Calculated properties

Crystal; Space group; System; Theory; ΔE_f [eV]
Sn2Na; No. 12; point defect Na_i[0], 24-atom cell, Na-rich; PET-MAD-S 1.6 (machine-learned potential); 0.4